First-principles data

Calculations on Au(100)/single-layer h-BN with r2SCAN+rVV10 with HSE06 band edges yield an n-type SBH of 3.285 eV and a p-type SBH of 2.336 eV.